Calculated properties

Q: What does DFT-r2SCAN give for the (103) surface of Ag4Zn3 (I4/mmm)?
A: The surface energy is 1.03 J m-2.

Q: What does DFT-r2SCAN give for the (010) surface of CaLuAlO4 (Pnma)?
A: The surface energy is 1.35 J m-2.

Task: estimate the r2SCAN+rVV10 result for the (1-11) surface plane of triclinic F32 Ge7 Hf3 Tc1 Ti1 (No. 1) (remark: may be polar).
Answer: surface energy 0.30 J m-2

Q: What does DFT-r2SCAN give for the (101) surface plane of tetragonal Al7 Bi1 Cu16 Ga8 Te32 (No. 81)?
A: The surface energy is 0.37 J m-2.

Task: estimate the DFT-r2SCAN result for the (113) surface plane of orthorhombic C4 N1 Ti4 W1 (No. 63).
Answer: surface energy 3.41 J m-2

Q: What does r2SCAN+rVV10 give for the (001) surface of RbLa2O2 (I4/mmm)?
A: The surface energy is 0.20 J m-2.

Task: estimate the DFT-r2SCAN result for the (100) surface of Li2Sn3Br8 (C2/m).
Answer: surface energy 0.05 J m-2

Q: What does DFT-r2SCAN give for the (001) surface of Ca6La6NiGe11 (P21/m)?
A: The surface energy is 0.57 J m-2.

Q: What does DFT-r2SCAN give for the (11-20) surface plane of trigonal Mn2 Rh3 Sb1 (No. 164)?
A: The surface energy is 1.53 J m-2.

Q: What does DFT-r2SCAN give for the (310) surface plane of cubic Be1 Cu3 Mg2 (No. 212)?
A: The surface energy is 1.58 J m-2.

Q: What does DFT-r2SCAN give for the (21-31) surface of Zr6ZnSb2 (P-62m)?
A: The surface energy is 1.76 J m-2.

Q: What does DFT-r2SCAN give for the (100) surface plane of LiNi2O4 spinel (remark: perhaps lowered by a distortion)?
A: The surface energy is 0.95 J m-2.

Task: estimate the DFT-r2SCAN result for the (10-12) surface plane of hexagonal Hg1 N3 Zr4 (No. 194).
Answer: surface energy 1.90 J m-2

Task: estimate the r2SCAN+rVV10 result for the (120) surface plane of orthorhombic B1 Bi1 Hf7 O32 Si7 (No. 25).
Answer: surface energy 1.52 J m-2

Q: What does DFT-r2SCAN give for the (0001) surface plane of hexagonal Ba1 Bi1 Pt1 (No. 187)?
A: The surface energy is 0.70 J m-2.

Task: estimate the DFT-r2SCAN result for the (11-1) surface plane of monoclinic BaBiO3 (No. 12) (remark: perhaps lowered by a distortion).
Answer: surface energy 0.52 J m-2

Task: estimate the r2SCAN+rVV10 result for the (010) surface plane of orthorhombic F2 H1 In1 K2 S2 (No. 20).
Answer: surface energy 0.53 J m-2

Task: estimate the DFT-r2SCAN result for the (001) surface of MoO3 (P4/nmm) (remark: may be polar).
Answer: surface energy 2.01 J m-2

Q: What does DFT-r2SCAN give for the (010) surface plane of orthorhombic B5 Sc2 Zr1 (No. 63)?
A: The surface energy is 1.43 J m-2.

Q: What does DFT-r2SCAN give for the (0001) surface plane of Ti3SnC2 MAX phase?
A: The surface energy is 1.80 J m-2.

Task: estimate the r2SCAN+rVV10 result for the (0001) surface plane of rhombohedral Ge1 Lu1 Se3 (No. 148).
Answer: surface energy 0.14 J m-2

Task: estimate the r2SCAN+rVV10 result for the (100) surface plane of tetragonal Hg2 Si1 Te4 (No. 82).
Answer: surface energy 0.56 J m-2

Task: estimate the DFT-r2SCAN result for the (100) surface plane of monoclinic Ir1 P1 Ru1 Si1 (No. 14).
Answer: surface energy 1.34 J m-2

Task: estimate the r2SCAN+rVV10 result for the (332) surface plane of tetragonal Ag1 Hg1 Th4 (No. 97).
Answer: surface energy 1.35 J m-2

Task: estimate the DFT-r2SCAN result for the (101) surface plane of monoclinic Ba6 Pt5 Te16 (No. 12) (remark: may be polar).
Answer: surface energy 0.39 J m-2

Q: What does r2SCAN+rVV10 give for the (10-1) surface plane of triclinic B4 Bi3 Br5 (No. 1) (remark: perhaps lowered by a distortion)?
A: The surface energy is 0.20 J m-2.

Task: estimate the DFT-r2SCAN result for the (010) surface of MgZn3O4 (Cm).
Answer: surface energy 1.26 J m-2

Task: estimate the DFT-PBEsol result for the (10-11) surface plane of langasite-type Sr3Ga2Ge4O14.
Answer: surface energy 1.04 J m-2

Q: What does DFT-r2SCAN give for the (111) surface plane of monoclinic O21 Pb1 Ta3 Y8 (No. 5) (remark: perhaps lowered by a distortion)?
A: The surface energy is 1.17 J m-2.

Task: estimate the r2SCAN+rVV10 result for the (210) surface plane of orthorhombic In1 Li1 Mg2 Te4 (No. 31).
Answer: surface energy 0.42 J m-2

Task: estimate the DFT-r2SCAN result for the (105) surface plane of tetragonal Ni2 Pt7 (No. 139).
Answer: surface energy 1.90 J m-2

Task: estimate the r2SCAN+D4 result for the (001) surface plane of tetragonal Au1 O4 P1 (No. 85).
Answer: surface energy 0.12 J m-2